Computed values

Task: estimate the r²SCAN result for CeCuAl3 (I4mm).
Answer: V/N 19 Å3/atom

Q: What does r²SCAN give for SrLa2Au6 (P6/mmm, hexagonal)?
A: The nearest-neighbour spacing d(Au–Au) is 2.75 Å, the nearest-neighbour bond length d(La–Au) is 3.33 Å and the nearest-neighbour bond length d(Sr–Au) is 3.33 Å.

Task: estimate the r²SCAN shifted to the HSE06 gap result for LiPuO3 (Pnma).
Answer: refractive index na at 589 nm 2.69, nb(589 nm) 2.65 and refractive index at 589 nm for light polarized along c 2.55

Q: What does r²SCAN give for the 193Ir Mössbauer spectrum of YTaIr2Al (I-4m2, tetragonal)?
A: The δIS (Ir, rel. to Ir metal) is 2.19 mm/s.